Simulation summary

## amorphous phase of InGaZnO₄ (270 K/ps quench), O atom (bonded to 1 Ga and 2 Zn; 3.30 Å from the defect) at an O vacancy (charge 0; the missing O was bonded to 1 In and 3 Zn; nearest metals In at 1.4 Å, Zn at 1.7 Å, Zn at 2.1 Å, Zn at 2.4 Å and Ga at 3.7 Å)
LAK on r2SCAN geometries results
remark: such values missed their lab check; a learned potential made the glass
¹⁷O quadrupolar coupling constant C_Q: 3.13 MHz